First-principles data

## Sn2Cu3Rh6Si [Immm]
PET-OMat-S (machine-learned potential) results
volume: 14.2 A^3/atom

## Li2CaI4 [C2/m]
r²SCAN results
volume: 37.0 A^3/atom